Computed values

wurtzite BeSe (P63mc) | SevenNet-0 (machine-learned potential) | ΔEf: -0.81 eV atom⁻¹
WMoN2 (Pmm2), +1.5% uniaxial strain along [100] | r²SCAN+SOC | average DOS within approximately ±0.2 eV of the Fermi level: 0.528 states/eV per atom | mean Fermi speed: 5.270 10⁵ m/s
KInTe2 (I4/mcm) | DFT (PBEsol) | electron effective mass: 0.26 mₑ
LiC (Immm), +3% biaxial strain in the (010) plane | DFT (PBEsol) | static dielectric constant ε0: 6.6